Simulation summary

According to rev-vdW-DF2//r2SCAN+rVV10, the reaction C2H5S2* → C2H4S + S* + H* at a full inhibitor layer of 1,2-ethanedithiol (bound by ethanedithiol → C2H5S2* + ½ H2; 3.4 per nm²) on clean (100)-oriented TiN surface (surface cell area 1.78 nm²) (remark: r2SCAN+rVV10 missed its lab check on layers' densities and losses) has an energy barrier to reaction of 2.25 eV, a reaction energy with products adsorbed of 1.60 eV, an overall reaction energy to the desorbed, non-interacting products of 2.53 eV and a reaction energy for desorption of the gaseous product of 0.92 eV.

At the optB88-vdW//r2SCAN+rVV10 level, the reaction MoH(C5H5)2* + H2 → MoH2(C5H5)* + CpH on amorphous HfO2 carrying chemisorbed O-MoH(C5H5)2* (from MoCp2H2 + O-H*, H2 eliminated), 6.7 OH per nm² (surface cell area 1.19 nm²) (remark: not checked against measurements; a lower path may exist; one patch of a glass that a learned potential made; the reference surface relaxed to a lower form) shows an activation barrier from the adsorbed state of 1.84 eV and a ΔE‡ relative to the separated reactants of 1.69 eV.